Calculated properties

Calculations on Ir thermal ALD (Ir(EtCp)(COD)/purge/NH₃/purge) on Ir(100) (doses: 10 Pa for 2 s then 100 Pa for 10 s, with 5 s purges, cod: 1,5-cyclooctadiene) with a mean-field microkinetic model on optB88-vdW//rev-vdW-DF2 (worse than guessing on published processes) (remark: this model missed its lab check; the model has no sink for the precursor's carbon, so any that stays limits growth; self-limited growth) yield a net number of Ir atoms deposited per unit area per cycle at 400 °C of 0.72 atoms/nm².